DFT results

Formula; Case; Theory; Remark; Result
HF-mediated Si–N bond breaking with H₃O⁺ participation in the Si(NH₂)(OH)₂-NHSiH₃ cluster model of SiN_x in aqueous media; associative reaction path, 1 M etchant as a preformed complex, 3 added explicit waters; PBE0-D3(BJ)/SMD//B3LYP-D4; "this method missed its lab check; no saddle was found, so a constrained structure stands in for it"; Gibbs energy of the third transition state relative to the separated reactants (Si-N breaks, 25 °C) -49.3 kJ/mol
aqueous-phase scission of the silicon–tin bond in SiH₃-SnH₃ (a molecular model for SiGeSn) by the HF₂⁻ ion; 3 additional explicit H₂O, etchant at 1 mol L⁻¹, associative reaction path; ωB97M-V/C-PCM//B3LYP-D4; "this method missed its lab check; in ωB97M-V/SMD it lies below a neighboring minimum, so is no barrier from that side"; Gibbs energy of the third transition state relative to the separated reactants (Si-F forms and H transfer, 25 °C) 35.6 kJ/mol
aqueous cleavage of the Ge-N bond of Ge(OH)3-NHGeH3 (a cluster model of germanium oxynitride) by F⁻; 3 additional explicit H₂O, etchant at 1 mol L⁻¹, associative reaction path; r2SCAN-D4/SMD//B3LYP-D4; "this method missed its lab check; in ωB97M-V/SMD it lies below a neighboring minimum, so is no barrier from that side"; Gibbs energy of the third transition state relative to the separated reactants (H transfer, 25 °C) 24.2 kJ/mol
aqueous cleavage of the Sb-O bond of Sb(OH)2-OSb(OH)2 (a cluster model of the native oxide of a III-V compound of Sb) by HCl; associative reaction path, 1 M etchant as a preformed complex, 3 added explicit waters; PBE0-D3(BJ)/SMD//B3LYP-D4; "this method missed its lab check; no saddle was found, so a constrained structure stands in for it"; Gibbs energy of the third transition state relative to the separated reactants (Sb-O breaks, 25 °C) -4.8 kJ/mol
Si-Ge bond breaking by F⁻(aq) in SiGe modeled as a Si(GeH₃)F₂-GeH₃ cluster; 3 additional explicit H₂O, etchant at 1 mol L⁻¹, associative reaction path; ωB97M-V/C-PCM//B3LYP-D4; "this method missed its lab check; no saddle was found, so a constrained structure stands in for it; in ωB97M-V/SMD it lies below a neighboring minimum, so is no barrier from that side"; Gibbs energy of the third transition state relative to the separated reactants (Si-O forms, 25 °C) 16.3 kJ/mol
Si–N bond cleavage by aqueous HF₂⁻ in the silicon nitride cluster model Si(NH₂)(OH)₂-N(SiH₃)₂; 3 additional explicit H₂O, etchant at 1 mol L⁻¹, associative reaction path; LC-ωPBE-D3(BJ)/SMD//B3LYP-D4; "this method missed its lab check; in ωB97M-V/SMD it lies below a neighboring minimum, so is no barrier from that side"; Gibbs energy of the third transition state relative to the separated reactants (H transfer, 25 °C) 34.2 kJ/mol
ethylenediamine-mediated aqueous Si–N bond hydrolysis in the Si(NHSiH₃)₃-NH₂ cluster model of SiN_x; 3 additional explicit H₂O, etchant at 1 mol L⁻¹, associative reaction path; ωB97M-V/C-PCM//B3LYP-D4; "this method missed its lab check; in ωB97M-V/SMD it lies below a neighboring minimum, so is no barrier from that side"; Gibbs energy of the third transition state relative to the separated reactants (Si-N breaks, 25 °C) 21.0 kJ/mol
Ta₂O₅ etching in water (cluster TaO(OH)₂-OTaO(OH)₂, Ta-O bond broken by 2 HF); via initial addition of the incoming ligand to the metal, 1 M etchant as a preformed complex, 3 added explicit waters; ωB97M-V/C-PCM//B3LYP-D4; "this method missed its lab check; in ωB97M-V/SMD it lies below a neighboring minimum, so is no barrier from that side; includes the metal's uptake of water; the metal may hold too few waters; forms with a further bridge, which can be much lower, were left out"; "Gibbs energy of the third transition state relative to the separated reactants (2 H transfers, 25 °C) -143.5 kJ/mol; Gibbs energy of the sixth transition state relative to the separated reactants (Ta-O breaks, 25 °C) -144.0 kJ/mol"
Si–O bond-breaking reaction of water with Si(OSiH₃)F₂-OSiH₃ (a cluster mimicking SiO₂) promoted by aqueous ethane-1,2-diamine; 3 additional explicit H₂O, etchant at 1 mol L⁻¹, associative reaction path; ωB97M-V/C-PCM//B3LYP-D4; "this method missed its lab check; in ωB97M-V/SMD it lies below a neighboring minimum, so is no barrier from that side"; Gibbs energy of the third transition state relative to the separated reactants (H transfer, 25 °C) -11.4 kJ/mol
Si–O bond cleavage in Si(OSiH₃)₂F-OSiH₃ (SiO₂ cluster model) by HF with HCl in aqueous solution; associative reaction path, 1 M etchant as a preformed complex, 3 added explicit waters; ωB97M-V/C-PCM//B3LYP-D4; "this method missed its lab check; in ωB97M-V/SMD it lies below a neighboring minimum, so is no barrier from that side"; Gibbs energy of the third transition state relative to the separated reactants (Si-O breaks, 25 °C) 45.0 kJ/mol
Si–C bond cleavage in the SiC or SiCO cluster model Si(OH)₃-C(SiH₃)₃ by HF₂⁻ in aqueous solution; 3 additional explicit H₂O, etchant at 1 mol L⁻¹, associative reaction path; ωB97M-V/C-PCM//B3LYP-D4; "this method missed its lab check; in ωB97M-V/SMD it lies below a neighboring minimum, so is no barrier from that side"; Gibbs energy of the third transition state relative to the separated reactants (3 H transfers, 25 °C) 56.6 kJ/mol
HF attack on a SiF₃-OSi(OH)F₂ cluster representing SiO₂ with Si–O bond rupture in aqueous medium; 3 additional explicit H₂O, etchant at 1 mol L⁻¹, associative reaction path; LC-ωPBE-D3(BJ)/SMD//B3LYP-D4; "this method missed its lab check; in ωB97M-V/SMD it lies below a neighboring minimum, so is no barrier from that side"; Gibbs energy of the third transition state relative to the separated reactants (H transfer, 25 °C) -4.5 kJ/mol